Simulation summary

Task: estimate the DFT (r2SCAN) result for a (112)-oriented surface of Rh2SrF11 (space group No. 140) (F termination above 2 F, 2 F and Rh).
Answer: work function 7.97 eV

Q: What does r2SCAN+rVV10 with HSE06 band edges give for Cr on Ge's site in Ag2CdGeTe3Se (space group Cm) (remark: further charges may be stable)?
A: The unpaired electrons (charge 0) is 2 and the unpaired electrons (charge -1) is 3.

Task: estimate the r2SCAN+rVV10 result for MnP2S6 (space group No. 5).
Answer: exfoliation energy 16.9 meV/Å², exfoliation energy 55 meV/atom, layer ionisation energy 6.43 eV and layer electron affinity 5.63 eV

Q: What does r2SCAN+rVV10 give for a (10-11)-oriented surface of Bi2Pb2Te5 (space group No. 164) (half a layer of Te termination above Te and Te)?
A: The work function is 4.73 eV.